Computed values

According to PBEsol+U+SOC, Ca2VO3 in Immm has a total magnetic moment per atom of 0.00 μ_B/atom.

According to TM, CsRbSn2O3 in C2 (on the lattice of CsKSn2O3) has a calculated band-gap energy of 1.37 eV.

At the vdW-DF-cx level, Sr3Al2Se6 in I4/mmm shows an average volume per atom of 27.0 Å3/atom.

At the B1WC level, Sn3SbO4F3 in R3 shows a calculated band-gap energy of 3.48 eV.

According to SevenNet-0 (machine-learned potential), MgO2 in Pa-3 (-4.5% biaxial strain in the (001) plane, other dimensions held) has a strain energy of 36.09 meV atom⁻¹ and an avg. in-plane stress (+ = tension) of -14.73 GPa.

According to DFT-HSE06, InGa3N4 in R3m has an average volume per atom of 12.4 Å3/atom.

At the DFT (LDA) level, NbZr2C in Cmcm (+3% biaxial strain in the (010) plane) shows a DOS near E_F (about ±0.2 eV) of 0.992 states/eV per atom.

According to SG4, C15 TiCo2 in Fd-3m (+5.4% shear strain between [001] and [110]) has a lowest zone-center optical phonon frequency (negative if imaginary) of -57.13 cm-1.